Simulation summary

According to PBEsol, Cu7Ni2Sn2Sb (P-3m1, no. 164) has a formation energy of -0.01 eV per atom.